Within a mean-field microkinetic model on RPBE//rev-vdW-DF2 (worse than guessing on published processes), thermal ALD of HfSi on Si-terminated HfSi(210) (axes b < c < a) from HfF4, then SiH2Cl2 (doses: 10 Pa for 2 s then 100 Pa for 10 s, with 5 s purges) (remark: this model missed its lab check; some by-products' volatility is assumed; no growth of HfSi; that may be false, as this functional puts deposition too far uphill) is found to have a net Hf GPC at 400 °C of 0.00 atoms/nm² and a net Si GPC at 400 °C of 0.00 atoms/nm².